GGA-PBEsol predicts that ZrSiC2 (Pmc21) has an enthalpy of formation of -0.11 eV/atom.
r2SCAN+D3(BJ) gives Ba3 N1 (Cmme, #67) an enthalpy of formation of -0.34 eV/atom.
SOGGA gives As1 Ti3 (Pm-3n, #223) an enthalpy of formation of -0.58 eV/atom.
r²SCAN predicts that NaGaCr2O8 (C2/m) has an enthalpy of formation of -1.87 eV/atom.
GGA-PBEsol gives ordered ZnPbAs0.5PSb0.5 (P1, #1) an enthalpy of formation of 0.05 eV/atom.
PET-OMat-S (machine-learned potential) gives H4 Mg1 Na2 (I4/mmm, #139) an enthalpy of formation of -0.21 eV/atom.
RPA@r2SCAN predicts that C3 O1 V4 (R-3m, #166) has an enthalpy of formation of -0.86 eV/atom.
DFT-LDA gives Ca2CdO3 (C2/c) (remark: doubtful: it includes the strain energy of another functional's geometry) an enthalpy of formation of -2.63 eV/atom.